Simulation summary

We ran DFT (r2SCAN) on ZnMnN$_{2}$ (P1) and found that its largest atomic moment is 3.04 μB, its magnetisation is 0.00 T, its size of the spin polarisation at Fermi level is 0.00 % and its lead of parallel spins over the best other order is -17 meV per magnetic atom. When Pt$_{3}$Au (R3m) is calculated with DFT (r2SCAN) (remark: the magnetic order is undecided), the largest atomic moment is 0.29 μB, the magnetisation is 0.11 T, the size of the spin polarisation at Fermi level is 19 % and the lead of parallel spins over the best other order is 2 meV per magnetic atom. We ran DFT (r2SCAN) on Hf2Ti (P63/mmc) and found that its largest atomic moment is 0.52 μB, its magnetisation is 0.00 T, its size of the spin polarisation at Fermi level is 0.00 % and its lead of parallel spins over the best other order is -7 meV per magnetic atom. We ran DFT (r2SCAN) on Mn3AlC (Pnma) and found that its largest atomic moment is 2.69 μB, its magnetisation is 1.61 T, its size of the spin polarisation at Fermi level is 43 % and its lead of parallel spins over the best other order is 56 meV per magnetic atom. Experimentally, Mn3AlC (Pm-3m) has a saturation moment per atom of 0.756 μB. Experimentally, Mn3AlC (perovskite type, Pm-3m) has an ordered moment of 1.25 μB (for Mn). When Na$_{2}$La$_{2}$Th$_{5}$ (P-3m1) is calculated with r²SCAN+rVV10 (remark: the magnetic order is undecided), the largest atomic moment is 0.12 μB, the magnetisation is 0.01 T and the size of the spin polarisation at Fermi level is 0.00 %. When Mn2GeC (P63/mmc) is calculated with DFT (r2SCAN), the largest atomic moment is 2.10 μB, the magnetisation is 0.00 T, the size of the spin polarisation at Fermi level is 0.00 % and the lead of parallel spins over the best other order is -62 meV per magnetic atom. We ran r²SCAN+U+rVV10 on MgCuTeSe₃O₁₀ (P1) and found that its largest atomic moment is 0.68 μB, its magnetisation is 0.00 T and its lead of parallel spins over the best other order is -2 meV per magnetic atom. When Mg$_{16}$Hf$_{15}$CrB$_{64}$ (P6/mmm) is calculated with DFT (r2SCAN) (remark: the magnetic order is undecided), the largest atomic moment is 1.93 μB, the magnetisation is 0.02 T and the size of the spin polarisation at Fermi level is 5 %.